DFT results

Within r²SCAN+rVV10, Hf₀.₅Zr₀.₅O₂ (polar orthorhombic Pca2₁) doped with Fe on 6.25% of the cation sublattice and charge-balanced by vacancies on 1.56% of O sites (mechanically free, single Hf₁₅Zr₁₅Fe₂O₆₃ SQS, monodomain, long axis as 1, polarization as 3, sign of P taken from the fluorite reference) (remark: not checked against measurements) is found to have a C11 of 333 GPa, a C22 of 377 GPa, a C33 of 378 GPa, a C23 of 119 GPa, a C13 of 92 GPa and a C12 of 124 GPa.